First-principles data

compound & symmetry & case & theory & remark & relative energy taking the Cm atomic ordering with 67% unlike-species pairs as zero [meV/atom] \\
\hline
monoclinic Nb$_2$TaSe$_6$H$_3$ & Cc & - & B1WC & doubtful: it includes the strain energy of another functional's geometry & -0.061 \\
CuAg2NbS3Te & Cm & Cm order with 50% unlike pairs & DFT (r2SCAN) & - & 12.70 \\
monoclinic HgAg$_2$SiSeTe$_3$ & Cm & Cm ordering, 50% unlike pairs & DFT-LDA & doubtful: it includes the strain energy of another functional's geometry & 67.45 \\
monoclinic GaAgMg$_2$Te$_3$Se & Cc & - & CAM-B3LYP & doubtful: it includes the strain energy of another functional's geometry & 24.21 \\
Li2HgSiSSe3 & P1 & P1 order with 50% unlike pairs & vdW-DF2 & doubtful: it includes the strain energy of another functional's geometry & 10.99 \\
triclinic Cu$_2$MgSiSSe$_3$ & P1 & P1 ordering, 67% unlike pairs & DFT (r2SCAN) & - & 10.01 \\